Calculated properties

Compound, Symmetry, Method, Remark, Result
YMgSn, "P-62m, No. 189", r2SCAN meta-GGA, -, Y 4d electron count per atom (filled states) 2.3; band center ε_4d − E_F of occupied Y states -2.06 eV; Sn 5s electron count per atom (filled states) 1.5; band center ε_5s − E_F of occupied Sn states -8.10 eV; Sn 5p electron count per atom (filled states) 3.7; band center ε_5p − E_F of occupied Sn states -2.71 eV
Sr2SnBi4, "P-4m2, No. 115", r²SCAN+rVV10, -, average volume per atom 34.3 A^3/atom
Zn2PCl, "I-42d, No. 122", r²SCAN shifted to the HSE06 gap, -, "photon energy hν at the 1 per micron onset of direct absorption 3.12 eV; computed excess of the optical onset over the energy gap 0.17 eV; photon energy hν at the 10 per micron onset of direct absorption 3.85 eV; 589 nm absorption coefficient due to k-conserving transitions 0.00 per μm; ideal solar cell efficiency η (thickness L = 0.5 μm, direct absorption) 3.1 %"
ScCrCo2Sb2, "Pmn2_1, No. 31", r2SCAN meta-GGA, -, elastic tensor component C11 176 GPa; elastic tensor component C12 57.1 GPa; elastic tensor component C13 56.6 GPa; elastic tensor component C22 178 GPa; elastic tensor component C23 46.8 GPa; elastic tensor component C33 195 GPa
CaGdAl3O7, "P2_1, No. 4", r²SCAN shifted to the HSE06 gap, -, "photon energy hν at the 1 per micron onset of direct absorption 6.19 eV; computed excess of the optical onset over the energy gap 0.33 eV; photon energy hν at the 10 per micron onset of direct absorption 6.75 eV; 589 nm absorption coefficient due to k-conserving transitions 0.00 per μm; ideal solar cell efficiency η (thickness L = 0.5 μm, direct absorption) 0.0 %"
AgBiO3, "Cmmm, No. 65", r2SCAN meta-GGA, -, net magnetic moment μ 0.00 μ_B/atom
In2SbAs, "P-4m2, No. 115", r²SCAN+rVV10, -, abs(C_Q) for Sb 51.1 MHz; highest zero-field quadrupole resonance frequency of the Sb nuclei 15.3 MHz; principal component of the electric field gradient at the arsenic site -2.72 ×10²¹ V/m²; η_Q(As) 0.00; abs(C_Q) for As 20.4 MHz; highest zero-field quadrupole resonance frequency of the As nuclei 10.2 MHz
Y2ScAl3, "P4/mmm, No. 123", r2SCAN meta-GGA, -, elastic tensor component C11 88.7 GPa; elastic tensor component C12 61.1 GPa; elastic tensor component C13 56.9 GPa; elastic tensor component C33 98.4 GPa; elastic tensor component C44 76.3 GPa; elastic tensor component C66 76.6 GPa
TlScGeI6, "P312, No. 149", r²SCAN+rVV10, -, energy separation ΔE to the next valence band 0.50 eV
Mg3Ir8B6, "Fmmm, No. 69", r2SCAN meta-GGA, -, Ir 5d electron count per atom (filled states) 8.0; band center ε_5d − E_F of occupied Ir states -3.69 eV; B 2p electron count per atom (filled states) 2.6; band center ε_2p − E_F of occupied B states -4.99 eV
CsLi2NbS4, I-42m, HSE06 hybrid DFT, -, computed band-gap energy 3.00 eV
Gd4ReBr4, "P4/ncc, No. 130", r²SCAN+rVV10, -, valence band effective density of states N_v at 300 K 1.8e+20 cm^-3; VB1–VB2 splitting in the spin channel of the VBM 0.00 eV; depth of the opposite-spin valence-band top below the VBM 0.28 eV
YPdP, "Pnma, No. 62", r2SCAN meta-GGA, -, N(E_F) 0.026 per eV per atom
V2Pt3Zn, "P4/mmm, No. 123", r2SCAN meta-GGA, "metallic, and in good metals electrons carry most of the heat", "κ_e (Wiedemann–Franz, 300 K) 40 W m-1 K-1; Pugh's ratio B/G 1.86; longitudinal wave speed c_L 4.92 km s⁻¹; transverse speed of sound 2.75 km s⁻¹; mean sound velocity v_m 3.06 km s⁻¹; θ_Debye 375 K; minimum phonon thermal conductivity 0.98 W m-1 K-1"
RhAgZn6, "Pmm2, No. 25", r2SCAN meta-GGA, -, Bader partial charge averaged over Rh sites -0.76 e; Bader partial charge averaged over Ag sites -0.38 e; Bader partial charge averaged over Zn sites 0.19 e
CaLa2Pd4Sb3, "P-4m2, No. 115", r2SCAN meta-GGA, -, interband ε_2 at 3 eV 10; interband ε_2 at 5 eV 7.2